Relaxed structures from a DFT study of an As dangling bond (backed by one Al, one Ga and one In) near the interface of Al2O3 on As-terminated In0.5Ga0.5As(001)

They can include metastable forms and reference structures, such as a clean host or a free molecule. Learned potentials proposed many of the starting structures, and made any amorphous part.

A reaction's end (Al58As56Ga24H6In24NO81, net moment 1 μB), relaxed in r2SCAN:
250
Lattice="11.849 0 0 0 11.7451 0 -0.5169 -0.4714 31.2563" pbc="T T T"
As 0.892 0.673 0.211
As 8.001 2.029 0.195
As 4.169 4.724 0.243
As 8.128 7.745 0.235
As 10.666 4.845 0.441
H 5.278 5.746 0.433
As 0.692 6.508 0.547
As 3.452 9.315 0.632
As 9.626 9.69 0.614
In 11.817 2.73 1.541
In 5.797 8.723 1.528
In 5.764 2.916 1.648
Ga 2.648 11.444 1.581
Ga 8.55 -0.007 1.715
Ga 2.65 5.713 1.926
Ga 9.012 5.94 1.865
In 11.701 8.62 1.894
As 4.129 1.287 2.971
As 10.105 1.368 3.096
As 7.409 4.397 3.093
As 4.215 7.192 3.183
As 7.277 10.162 3.181
As 1.44 4.085 3.281
As 1.419 10.126 3.306
As 10.147 7.285 3.512
Ga 2.882 2.701 4.645
Ga 8.716 2.817 4.554
In 5.679 11.656 4.604
In 11.742 5.627 4.744
In 5.745 5.704 4.671
Ga 2.837 8.633 4.666
In 11.611 11.614 4.655
Ga 8.668 8.748 4.752
As 1.461 1.276 6.103
As 7.345 1.35 6.051
As 4.202 4.182 6.133
As 10.052 4.213 6.133
As 1.483 7.164 6.137
As 7.317 7.21 6.141
As 4.163 10.145 6.121
As 10.068 10.167 6.181
Ga 8.7 -0.097 7.561
In 5.796 2.761 7.621
In 11.713 2.762 7.558
Ga 2.829 5.68 7.56
Ga 8.707 5.736 7.572
In 11.702 8.64 7.583
In 5.754 8.691 7.613
Ga 2.798 11.572 7.598
As 10.099 1.311 9.022
As 1.451 4.245 9.024
As 4.172 7.155 9.021
As 7.375 10.173 9.045
As 4.175 1.289 9.072
As 7.367 4.276 9.069
As 10.084 7.183 9.05
As 1.448 10.106 9.067
In -0.158 -0.149 10.503
Ga 2.806 2.785 10.493
Ga 8.764 2.79 10.468
In 5.742 5.732 10.539
In 11.669 5.673 10.493
Ga 2.819 8.595 10.489
Ga 8.738 8.702 10.5
In 5.803 -0.138 10.557
As 1.421 7.133 11.936
As 4.232 10.037 11.927
As 1.401 1.373 11.958
As 7.418 1.387 11.982
As 4.166 4.219 12.003
As 10.126 4.165 11.988
As 7.355 7.233 11.954
As 10.116 10.151 11.999
Ga 2.839 -0.169 13.219
Ga 8.708 5.683 13.298
Ga 8.807 -0.035 13.449
Ga 2.718 5.64 13.423
In -0.126 8.628 13.412
In 5.848 2.842 13.499
In 5.824 8.671 13.542
In -0.168 2.749 13.599
As 4.202 1.218 14.698
As 1.499 10.204 14.712
As 4.079 7.114 14.822
As 10.079 7.056 14.756
As 7.499 10.263 14.893
As 7.413 4.408 14.964
As 1.431 4.214 15.085
As 10.11 1.307 15.18
Ga 8.912 8.656 16.178
Ga 2.97 8.862 16.162
In 5.699 -0.141 16.348
Ga 2.826 2.47 16.308
In 5.654 5.781 16.417
Ga 8.668 2.929 16.531
In -0.273 5.735 16.455
In -0.006 11.446 16.494
As 0.932 7.896 17.404
As 6.671 7.969 17.513
As 4.52 3.684 17.607
As 2.161 0.537 17.685
As 6.816 1.92 17.759
As 10.814 9.31 17.798
As 4.732 9.604 17.781
H 8.039 10.049 18.008
H 9.32 11.07 18.14
As 9.966 4.587 18.241
H 7.798 -0.095 18.25
N 8.402 10.854 18.523
H 1.248 7.634 18.862
Al 3.009 3.983 19.41
O 1.415 4.734 19.739
O -0.01 2.094 19.82
O 6.831 5.875 19.825
Al 1.534 1.112 19.925
Al -0.169 3.884 19.856
Al 8.59 5.708 20.015
Al 6.864 7.821 19.965
Al 7.349 1.825 20.172
O 6.816 9.567 20.285
O 4.475 0.326 20.405
O 9.037 2.395 20.441
O 2.75 2.462 20.383
O 8.701 7.474 20.481
Al 8.304 10.59 20.456
Al 10.465 1.322 20.593
O 3.789 5.15 20.57
O 9.885 -0.291 20.708
Al 5.619 10.832 20.703
O 7.14 0.183 20.839
O 5.952 2.771 20.807
Al 4.365 1.918 20.906
Al 5.437 5.711 20.887
O 1.005 -0.011 21.148
Al 2.113 5.848 21.071
O 5.402 7.473 21.102
O 2.61 7.539 21.408
O 11.144 3.918 21.591
O 8.673 4.922 21.619
O 0.371 6.43 21.597
Al 9.735 8.256 21.8
O 11.46 8.923 21.824
Al 4.126 8.314 22.021
O 8.877 9.773 22.013
Al 9.322 3.3 22.094
O 4.7 10.029 22.054
Al 0.602 10.469 22.234
Al 1.039 7.925 22.345
O 10.39 1.4 22.384
O 6.167 5.106 22.416
Al 6.113 3.309 22.531
O 1.919 4.776 22.544
O 4.228 2.68 22.567
Al 9.735 11.298 22.597
O 7.763 2.542 22.685
Al 0.103 5.081 22.667
Al 7.831 5.872 22.923
O 1.879 9.497 22.957
Al 2.656 3.32 23.092
O 9.266 7.066 23.065
O 11.282 11.008 23.517
Al 11.307 2.226 23.599
O 1.203 2.449 23.586
Al 4.79 10.989 23.594
O 5.871 0.784 23.686
O 4.048 7.731 23.725
O 10.046 3.41 23.809
O 8.526 -0.076 23.868
Al 7.511 1.368 23.977
O 1.226 7.42 24.06
O 3.528 0.531 24.17
O 7.001 7.101 24.191
O 5.993 3.188 24.337
O 8.154 4.932 24.44
O -0.339 5.299 24.375
O 6.164 10.053 24.356
Al 4.625 1.932 24.506
Al 2.547 8.654 24.519
Al 8.734 7.526 24.721
O 3.221 3.323 24.802
Al 5.34 7.215 24.801
O 3.764 9.982 24.828
Al 7.837 10.328 24.898
O 9.065 9.16 24.953
Al 9.869 4.719 25.11
Al -0.313 -0.311 25.22
O -0.335 1.515 25.225
Al 6.581 4.619 25.16
Al 0.827 6.249 25.312
Al 1.435 2.349 25.436
O 5.065 5.528 25.356
Al 2.971 -0.332 25.672
O 7.972 1.668 25.715
O 1.22 10.739 25.757
Al 3.585 4.656 25.944
O 9.619 6.548 25.93
O 2.43 5.915 25.975
Al 5.378 9.888 25.983
O 4.972 1.898 26.307
O 5.327 8.126 26.332
O 2.213 8.47 26.29
O 10.206 -0.1 26.396
O 2.429 1.234 26.378
Al 9.694 1.705 26.45
O 0.944 3.632 26.428
O 9.823 3.57 26.486
O 7.122 10.315 26.555
Al 6.625 2.264 26.728
O 6.775 4.042 26.783
O 0.279 6.752 26.918
O 4.375 11.06 26.893
Al 10.501 7.489 27.256
O 11.118 9.176 27.253
Al 1.081 9.544 27.277
O 3.539 3.826 27.533
Al 2.111 7.007 27.493
Al 3.534 1.994 27.594
Al 10.619 10.777 27.902
Al 5.182 7.598 28.049
Al 1.076 3.603 28.14
O 8.486 8.34 28.176
Al 7.743 9.937 28.17
O 9.458 1.852 28.265
Al 9.681 3.658 28.296
O 3.805 6.501 28.251
O 0.471 11.106 28.289
O 6.962 1.94 28.392
Al 6.739 4.803 28.372
O 6.564 6.548 28.433
O 1.75 8.454 28.635
O 1.888 2.09 28.71
O 9.086 11.007 28.723
Al 4.773 11.147 28.654
O 11.32 4.039 28.808
O 8.443 4.861 28.794
O 1.658 5.253 28.787
O 4.683 9.12 28.815
O 4.505 1.272 28.929
O 10.331 6.687 28.857
Al 3.594 4.877 29.036
O 6.585 11.063 28.988
Al 8.071 0.724 29.135
Al 8.436 6.798 29.091
O 2.976 11.015 29.205
Al 1.54 0.398 29.344
O 5.457 4.028 29.273
Al -0.117 5.682 29.427
Al 3.029 9.256 29.58
Al 5.748 2.281 29.677
H 9.551 9.412 30.446

A reaction's end (Al58As56Ga24H6In24NO81, net moment 1 μB), relaxed in r2SCAN:
250
Lattice="11.849 0 0 0 11.7451 0 -0.5169 -0.4714 31.2563" pbc="T T T"
As 0.886 0.682 0.191
As 7.996 2.03 0.192
As 4.165 4.725 0.232
As 8.117 7.748 0.219
As 10.653 4.847 0.424
H 5.272 5.748 0.428
As 0.68 6.509 0.529
As 3.438 9.321 0.623
As 9.611 9.694 0.605
In 11.804 2.734 1.526
In 5.781 8.726 1.519
In 5.75 2.919 1.64
Ga 2.633 11.452 1.571
Ga 8.535 -0.004 1.707
Ga 8.998 5.946 1.85
Ga 2.636 5.717 1.909
In 11.688 8.622 1.879
As 4.108 1.296 2.963
As 10.088 1.377 3.084
As 7.392 4.406 3.082
As 4.194 7.199 3.172
As 7.255 10.171 3.169
As 1.42 4.095 3.267
As 1.397 10.134 3.294
As 10.128 7.294 3.499
Ga 8.697 2.828 4.541
Ga 2.857 2.713 4.635
In 11.588 11.624 4.644
In 5.655 11.663 4.594
In 11.72 5.636 4.732
In 5.721 5.709 4.659
Ga 2.813 8.641 4.655
Ga 8.643 8.758 4.737
As 7.319 1.363 6.036
As 1.43 1.292 6.092
As 4.17 4.198 6.124
As 10.025 4.229 6.123
As 1.454 7.178 6.128
As 7.285 7.227 6.127
As 4.133 10.158 6.112
As 10.032 10.185 6.168
Ga 8.666 -0.08 7.555
In 5.765 2.772 7.603
In 11.682 2.778 7.551
Ga 2.797 5.696 7.555
Ga 8.675 5.755 7.556
In 5.72 8.703 7.605
In 11.667 8.661 7.562
Ga 2.764 11.588 7.585
As 10.066 1.329 9.015
As 1.415 4.264 9.022
As 7.328 4.295 9.048
As 4.131 7.175 9.02
As 10.043 7.213 9.03
As 1.403 10.129 9.05
As 7.326 10.197 9.039
As 4.139 1.31 9.057
Ga 8.721 2.814 10.448
In 11.664 -0.121 10.502
Ga 2.778 2.804 10.488
In 5.704 5.74 10.528
In 11.627 5.709 10.472
Ga 2.76 8.617 10.476
Ga 8.696 8.729 10.485
In 5.743 -0.124 10.558
As 1.368 7.161 11.935
As 7.315 7.255 11.932
As 4.143 10.069 11.925
As 1.383 1.392 11.962
As 7.365 1.414 11.959
As 4.125 4.242 12.005
As 10.076 4.204 11.957
As 10.077 10.178 11.986
Ga 2.772 -0.156 13.282
Ga 8.669 5.714 13.282
Ga 8.767 0.002 13.416
Ga 2.669 5.669 13.424
In -0.179 8.659 13.416
In -0.179 2.822 13.546
In 5.798 2.846 13.499
In 5.729 8.666 13.489
As 4.166 1.237 14.743
As 4.015 7.145 14.828
As 10.036 7.071 14.764
As 1.409 10.215 14.786
As 7.387 10.288 14.799
As 7.309 4.493 14.94
As 10.069 1.418 15.091
As 1.388 4.257 15.087
Ga 8.631 8.589 16.051
Ga 2.909 8.853 16.234
Ga 2.795 2.532 16.337
In 5.685 -0.161 16.355
Ga 8.703 3.114 16.412
In -0.111 -0.152 16.499
In 5.478 5.736 16.464
In -0.237 5.849 16.498
As 6.573 7.922 17.511
As 0.924 7.975 17.516
As 10.381 9.505 17.623
As 2.108 0.547 17.666
H 8.557 0.831 17.665
As 7.247 1.632 17.733
As 4.547 3.587 17.661
As 4.711 9.611 17.807
As 9.997 4.616 18.224
H 7.976 9.863 18.174
H 8.781 11.258 18.265
N 8.778 10.302 18.628
H 1.236 7.639 18.958
Al 3.017 3.973 19.392
O 1.425 4.72 19.73
O 0.013 2.085 19.825
O 6.856 5.86 19.824
Al 1.552 1.106 19.928
Al -0.156 3.869 19.852
Al 8.615 5.688 20.014
Al 6.876 7.787 19.968
Al 7.429 1.774 20.198
O 6.828 9.514 20.315
O 4.527 0.317 20.367
O 2.765 2.448 20.386
O 9.101 2.372 20.449
O 8.736 7.455 20.474
Al 8.364 10.487 20.476
Al 10.517 1.281 20.616
O 3.803 5.133 20.562
Al 5.65 10.803 20.671
O 7.205 0.116 20.785
Al 4.409 1.917 20.843
O 6.02 2.732 20.768
O 9.918 11.423 20.75
Al 5.452 5.683 20.879
O 1.004 -0.021 21.141
Al 2.132 5.835 21.058
O 5.414 7.44 21.101
O 2.629 7.526 21.398
O 11.168 3.909 21.591
O 8.696 4.895 21.612
O 0.391 6.416 21.592
Al 9.767 8.216 21.814
O 11.484 8.903 21.807
Al 4.145 8.3 22.009
O 4.711 10.019 22.032
Al 9.36 3.277 22.092
O 8.91 9.726 22.052
Al 0.615 10.453 22.23
Al 1.064 7.91 22.336
O 10.425 1.382 22.403
O 6.192 5.07 22.401
O 4.277 2.668 22.524
Al 6.144 3.273 22.504
O 1.949 4.764 22.533
Al 9.757 11.273 22.615
O 7.795 2.502 22.663
Al 0.135 5.066 22.663
Al 7.851 5.841 22.917
O 1.896 9.484 22.948
Al 2.695 3.299 23.051
O 9.291 7.028 23.069
O 11.304 10.977 23.526
Al 11.341 2.22 23.602
O 1.236 2.443 23.563
Al 4.809 10.97 23.575
O 5.896 0.759 23.675
O 4.066 7.72 23.715
O 10.069 3.393 23.811
O 8.542 -0.097 23.874
Al 7.532 1.352 23.979
O 1.245 7.407 24.052
O 3.551 0.518 24.153
O 7.017 7.074 24.177
O 6.031 3.157 24.319
O 6.179 10.024 24.34
O 8.175 4.908 24.435
O -0.314 5.282 24.37
Al 4.654 1.913 24.492
Al 2.566 8.641 24.509
Al 8.746 7.498 24.718
O 3.257 3.306 24.771
Al 5.357 7.198 24.788
O 3.782 9.971 24.815
Al 7.849 10.302 24.887
O 9.074 9.131 24.963
Al 6.597 4.596 25.145
Al 9.892 4.703 25.107
Al -0.281 -0.315 25.22
O -0.282 1.503 25.217
O 5.084 5.507 25.334
Al 0.85 6.234 25.304
Al 1.471 2.341 25.413
Al 2.994 -0.342 25.66
O 7.992 1.655 25.715
O 1.248 10.727 25.756
Al 3.602 4.638 25.922
O 9.637 6.525 25.925
O 2.456 5.905 25.963
Al 5.39 9.873 25.968
O 4.994 1.883 26.294
O 5.343 8.11 26.32
O 2.233 8.457 26.281
O 10.234 -0.098 26.392
O 2.456 1.225 26.362
O 0.982 3.628 26.407
Al 9.705 1.695 26.458
O 9.846 3.554 26.485
O 7.131 10.307 26.543
Al 6.642 2.252 26.723
O 6.788 4.029 26.772
O 0.299 6.738 26.909
O 4.392 11.046 26.882
Al 10.521 7.477 27.24
O 11.136 9.165 27.241
Al 1.101 9.532 27.267
O 3.562 3.816 27.516
Al 2.133 6.995 27.484
Al 3.553 1.984 27.581
Al 10.636 10.766 27.894
Al 5.2 7.59 28.04
Al 1.096 3.597 28.12
O 3.825 6.492 28.243
O 8.494 8.335 28.168
Al 7.755 9.932 28.157
O 9.471 1.846 28.271
Al 9.698 3.651 28.297
O 0.487 11.093 28.282
O 6.976 1.935 28.389
Al 6.753 4.793 28.36
O 6.58 6.537 28.42
O 1.768 8.443 28.625
Al 4.787 11.138 28.642
O 1.904 2.083 28.693
O 9.1 11.001 28.709
O 11.342 4.034 28.795
O 8.457 4.854 28.783
O 1.677 5.248 28.769
O 10.343 6.682 28.842
O 4.697 9.111 28.808
O 4.52 1.264 28.917
Al 3.615 4.867 29.021
O 6.599 11.057 28.979
Al 8.082 0.716 29.134
Al 8.447 6.792 29.077
O 2.99 11.009 29.194
Al 1.553 0.393 29.331
O 5.468 4.022 29.265
Al -0.097 5.682 29.404
Al 3.042 9.25 29.571
Al 5.759 2.275 29.669
H 9.534 9.423 30.438

A reaction's end (Al58As56Ga24H6In24NO81, net moment 1 μB), relaxed in r2SCAN:
250
Lattice="11.849 0 0 0 11.7451 0 -0.5169 -0.4714 31.2563" pbc="T T T"
As 0.874 0.66 0.202
As 4.122 4.674 0.227
As 8.097 7.711 0.238
As 7.981 2.042 0.254
As 10.599 4.757 0.409
H 5.233 5.683 0.471
As 0.621 6.432 0.536
As 3.415 9.276 0.63
As 9.585 9.658 0.633
In 5.749 8.672 1.541
In 11.763 2.677 1.555
Ga 2.597 11.395 1.589
In 5.699 2.859 1.663
Ga 8.505 11.697 1.729
Ga 8.96 5.872 1.845
Ga 2.587 5.649 1.912
In 11.649 8.548 1.897
As 4.069 1.227 2.983
As 10.057 1.309 3.108
As 7.346 4.342 3.096
As 4.153 7.126 3.172
As 7.228 10.109 3.186
As 1.384 4.032 3.284
As 1.359 10.064 3.3
As 10.086 7.211 3.505
Ga 8.651 2.751 4.549
In 5.615 11.586 4.611
Ga 2.814 2.638 4.653
In 5.672 5.638 4.671
Ga 2.773 8.563 4.657
In 11.55 11.539 4.662
In 11.676 5.559 4.751
Ga 8.603 8.671 4.751
As 7.283 1.279 6.049
As 1.393 1.206 6.106
As 4.134 4.115 6.138
As 9.984 4.132 6.125
As 1.418 7.097 6.133
As 7.245 7.138 6.14
As 4.094 10.069 6.115
As 10 10.091 6.18
In 5.727 2.682 7.619
In 11.637 2.684 7.561
Ga 2.753 5.609 7.563
Ga 8.632 5.643 7.557
In 5.674 8.612 7.613
In 11.627 8.559 7.58
Ga 2.729 11.493 7.592
Ga 8.626 11.566 7.563
As 10.021 1.233 9.025
As 1.37 4.173 9.023
As 4.091 7.079 9.03
As 10.011 7.076 9.024
As 7.3 10.083 9.042
As 4.106 1.207 9.061
As 7.29 4.197 9.071
As 1.371 10.029 9.058
Ga 2.734 2.705 10.475
Ga 8.684 2.711 10.474
In 5.651 5.637 10.545
In 11.586 5.593 10.499
Ga 2.725 8.518 10.491
Ga 8.653 8.567 10.47
In 5.734 11.528 10.549
In 11.609 11.507 10.499
As 1.328 1.294 11.936
As 4.146 9.964 11.913
As 10.036 10.001 11.942
As 7.348 1.293 11.982
As 4.075 4.123 12.005
As 10.043 4.091 11.999
As 1.333 7.051 11.958
As 7.271 7.121 11.965
Ga 2.76 11.506 13.207
Ga 8.593 5.556 13.343
Ga 8.773 -0.18 13.376
Ga 2.632 5.546 13.432
In 11.618 8.541 13.424
In 5.79 2.766 13.495
In 5.704 8.562 13.515
In 11.623 2.674 13.581
As 4.085 1.194 14.693
As 1.425 10.127 14.707
As 3.993 7.006 14.842
As 9.939 6.992 14.791
As 7.337 10.222 14.838
As 7.322 4.267 15.029
As 10.059 1.162 15.074
As 1.337 4.15 15.113
Ga 8.53 8.502 16.121
Ga 2.896 8.779 16.147
In 5.47 11.487 16.322
In 0.081 -0.142 16.43
Ga 2.807 2.482 16.371
Ga 8.745 2.779 16.523
In 5.536 5.636 16.455
In 11.451 5.654 16.478
As 0.821 7.841 17.396
As 10.723 9.359 17.386
As 6.525 7.872 17.544
H 7.755 10.62 17.636
As 4.603 3.506 17.685
As 2.189 0.522 17.764
As 4.608 9.497 17.798
As 7.149 1.276 17.866
H 9.124 11.466 17.85
N 8.198 11.309 18.243
As 10.006 4.595 18.388
H 0.963 7.727 18.899
H 10.597 9.446 18.889
Al 3.105 4.017 19.423
O 1.522 4.779 19.762
O 0.094 2.171 19.891
Al -0.082 3.956 19.927
O 6.975 5.984 19.89
O 10.03 -0.195 20.022
Al 1.591 1.156 20.012
Al 6.97 7.928 19.967
Al 8.742 5.837 20.064
O 6.969 9.696 20.189
Al 8.45 10.808 20.194
Al 7.46 1.884 20.265
O 4.66 0.377 20.416
O 2.83 2.504 20.443
Al 10.508 1.338 20.491
O 9.129 2.497 20.511
O 3.906 5.226 20.548
O 8.815 7.629 20.453
O 6.062 2.872 20.777
Al 5.814 10.921 20.805
Al 4.488 1.983 20.851
Al 5.545 5.808 20.892
O 7.318 0.26 20.967
Al 2.228 5.913 21.063
O 5.511 7.577 21.121
O 1.122 0.026 21.248
O 2.699 7.606 21.407
O 0.468 6.453 21.596
O 11.251 3.905 21.696
O 8.789 5.048 21.681
Al 9.806 8.407 21.777
O -0.29 8.962 21.811
O 9.102 10.03 21.836
Al 4.208 8.385 22.036
Al 9.362 3.409 22.11
O 4.825 10.088 22.085
O 10.481 1.199 22.308
Al 0.668 10.497 22.298
O 6.244 5.184 22.436
Al 1.119 7.952 22.352
O 4.358 2.731 22.544
Al 6.172 3.387 22.526
O 2.07 4.872 22.554
O 7.811 2.602 22.68
Al 0.252 5.11 22.688
Al 9.776 11.323 22.826
Al 2.771 3.371 23.02
Al 7.895 5.966 22.958
O 9.259 7.248 23.05
O 1.951 9.515 22.996
Al 11.413 2.193 23.447
O 1.292 2.555 23.468
O 11.333 10.923 23.627
Al 4.84 11.037 23.632
O 5.922 0.821 23.723
O 4.117 7.78 23.736
O 10.084 3.291 23.814
O 8.539 0.01 23.988
Al 7.529 1.478 24.024
O 1.276 7.424 24.066
O 3.576 0.573 24.176
O 6.086 3.22 24.348
O 7.061 7.12 24.271
O 8.248 4.955 24.433
O -0.304 5.296 24.367
O 6.197 10.095 24.411
Al 4.678 1.977 24.511
Al 2.601 8.673 24.544
Al 8.793 7.627 24.744
O 3.292 3.359 24.761
Al 5.384 7.247 24.834
O 9.084 9.277 24.942
O 3.805 10.024 24.858
Al 7.833 10.417 24.993
O -0.116 1.498 25.068
Al 9.94 4.657 25.082
Al 6.656 4.672 25.167
Al -0.207 -0.249 25.278
Al 1.499 2.395 25.349
Al 0.869 6.252 25.323
O 5.115 5.55 25.352
Al 3.014 -0.279 25.692
O 7.958 1.716 25.788
O 1.298 10.762 25.816
Al 3.63 4.679 25.929
O 9.676 6.637 25.925
O 2.483 5.944 25.975
Al 5.382 9.923 26.026
O 4.991 1.955 26.317
O 2.256 8.486 26.306
O 10.308 0.048 26.449
O 2.468 1.297 26.356
O 0.998 3.674 26.37
O 5.345 8.162 26.357
O 9.864 3.577 26.512
Al 9.621 1.752 26.556
O 7.12 10.362 26.628
Al 6.617 2.328 26.788
O 6.814 4.099 26.799
O 0.326 6.777 26.924
O 4.396 11.114 26.927
Al 10.565 7.527 27.249
O 11.142 9.231 27.247
Al 1.123 9.574 27.294
O 3.556 3.865 27.53
Al 2.159 7.029 27.504
Al 3.54 2.035 27.598
Al 10.65 10.831 27.935
Al 1.117 3.651 28.088
Al 5.214 7.645 28.077
O 8.48 8.414 28.245
Al 7.746 9.999 28.242
O 9.435 1.928 28.349
O 3.846 6.541 28.27
O 0.505 11.131 28.316
O 6.952 2.004 28.45
Al 9.711 3.719 28.352
Al 6.765 4.86 28.389
O 6.596 6.598 28.434
O 1.779 8.484 28.644
O 1.894 2.128 28.695
O 9.1 11.084 28.729
Al 4.785 11.205 28.691
O 11.37 4.099 28.777
O 8.472 4.927 28.796
O 1.696 5.313 28.755
O 4.709 9.168 28.835
O 4.506 1.33 28.944
O 10.365 6.744 28.851
Al 3.632 4.912 29.039
Al 8.46 6.852 29.104
O 6.593 11.129 29.05
Al 8.06 0.782 29.204
O 3.001 11.055 29.247
O 5.466 4.098 29.283
Al 1.559 0.44 29.364
Al -0.064 5.74 29.392
Al 3.051 9.29 29.601
Al 5.727 2.348 29.726
H 9.515 9.39 30.466
